single Rh adatom at a B-type step on Rh(111) with 50% Ge in the edge row, at every other site by transition-state theory on RPBE with PBEsol's prefactor (remark: the same calculation in r2SCAN+rVV10 missed its lab check on barriers; the adatom is metastable, as it's lower once it enters or rearranges the surface; the added element's arrangement is assumed) -> per-path rate constant for hopping along the foot of the step at 25 °C 4.1 s⁻¹, per-path rate constant for hopping along the foot of the step at 100 °C 930 s⁻¹, per-path rate constant for hopping along the foot of the step at 250 °C 440000 s⁻¹, per-path rate constant for hopping along the foot of the step at 400 °C 1.4e+07 s⁻¹
a single Ru adatom at a B step (with a triangular microfacet) of Cu(111) by transition-state theory on r2SCAN+rVV10 (remark: this method missed its lab check on barriers; the adatom is metastable, as it's lower once it enters or rearranges the surface) -> per-path rate constant for hopping along the foot of the step at 25 °C 19000 s⁻¹, per-path rate constant for hopping along the foot of the step at 100 °C 800000 s⁻¹, per-path rate constant for hopping along the foot of the step at 250 °C 5.8e+07 s⁻¹, per-path rate constant for hopping along the foot of the step at 400 °C 6.3e+08 s⁻¹
a single Mo adatom at a close-packed step, with Zn in every second site of its edge, of Mo(110) by transition-state theory on r2SCAN+rVV10 (remark: this method missed its lab check on barriers; the adatom is metastable, as it's lower once it enters or rearranges the surface; the slab's magnetism may be an artefact; the added element's arrangement is assumed) -> per-path rate constant for hopping along the foot of the step at 25 °C 2.5 s⁻¹, per-path rate constant for hopping along the foot of the step at 100 °C 610 s⁻¹, per-path rate constant for hopping along the foot of the step at 250 °C 320000 s⁻¹, per-path rate constant for hopping along the foot of the step at 400 °C 1e+07 s⁻¹
a single Ru adatom at a B step (with a triangular microfacet), with In in every third site of its edge, of Ru(0001) by transition-state theory on r2SCAN+rVV10 with PBEsol's prefactor (remark: this method missed its lab check on barriers; the adatom is metastable, as it's lower once it enters or rearranges the surface; the program warned about an electronic state; functionals disagree on its spin; the slab's magnetism may be an artefact; the added element's arrangement is assumed) -> per-path rate constant for hopping along the foot of the step at 25 °C 2.5e-08 s⁻¹, per-path rate constant for hopping along the foot of the step at 100 °C 0.00024 s⁻¹, per-path rate constant for hopping along the foot of the step at 250 °C 8.7 s⁻¹, per-path rate constant for hopping along the foot of the step at 400 °C 2900 s⁻¹
single Ir adatom at a B-type step on Ir(111) with 50% Ti in the edge row, at every other site by transition-state theory on r2SCAN+rVV10 (remark: this method missed its lab check on barriers; the adatom is metastable, as it's lower once it enters or rearranges the surface; the added element's arrangement is assumed) -> per-path rate constant for hopping along the foot of the step at 25 °C 0.0013 s⁻¹, per-path rate constant for hopping along the foot of the step at 100 °C 1.3 s⁻¹, per-path rate constant for hopping along the foot of the step at 250 °C 3500 s⁻¹, per-path rate constant for hopping along the foot of the step at 400 °C 280000 s⁻¹
a single Al adatom at a B step (with a triangular microfacet) of Al(111) by transition-state theory on PBEsol with r2SCAN+rVV10's prefactor (remark: the same calculation in r2SCAN+rVV10 missed its lab check on barriers) -> per-path rate constant for hopping along the foot of the step at 25 °C 530000 s⁻¹, per-path rate constant for hopping along the foot of the step at 100 °C 1.3e+07 s⁻¹, per-path rate constant for hopping along the foot of the step at 250 °C 4.8e+08 s⁻¹, per-path rate constant for hopping along the foot of the step at 400 °C 3.6e+09 s⁻¹